Simulation summary

compound, symmetry, system, method, remark, result
lithium copper fluoride LiCu2F5, Cmcm, "(001) face, 9.7 Å slab", PBEsol, -, mean nearest-neighbor separation 1.880 Å; film thickness (nucleus to nucleus) 8.021 Å; shortest interatomic distance 1.796 Å
strontium iron arsenide SrFe2As2, I4/mmm, "(101) face, 3.8 Å slab", PBE, doubtful, mean nearest-neighbor separation 2.497 Å; film thickness (nucleus to nucleus) 3.438 Å; shortest interatomic distance 2.287 Å
Pt2Mo-type Ni2V, -, "(001) face, 15.0 Å slab", PBEsol, -, mean nearest-neighbor separation 2.473 Å; film thickness (nucleus to nucleus) 13.64 Å; shortest interatomic distance 2.468 Å
molybdenum phosphide MoP4, C2/c, "(001) face, 10.8 Å slab", PBEsol, -, mean nearest-neighbor separation 2.221 Å; film thickness (nucleus to nucleus) 9.115 Å; shortest interatomic distance 2.182 Å
NbW2Mo, Cmm2, "(010) surface, 9.0 Å film", PBEsol, -, mean nearest-neighbor separation 2.692 Å; film thickness (nucleus to nucleus) 6.806 Å; shortest interatomic distance 2.655 Å
D019 Mg0.75Cd0.25, -, "(0001) face, 7.7 Å slab", PBE, -, mean nearest-neighbor separation 3.137 Å; film thickness (nucleus to nucleus) 5.328 Å; shortest interatomic distance 3.128 Å
RuCoNi, P3m1, "(11-20) surface, 5.1 Å film", PBEsol, -, mean nearest-neighbor separation 2.378 Å; film thickness (nucleus to nucleus) 3.650 Å; shortest interatomic distance 2.341 Å
Li3Cl2I, I4/mmm, "(110) face, 11.0 Å slab", r2SCAN, doubtful, mean nearest-neighbor separation 2.522 Å; shortest interatomic distance 2.369 Å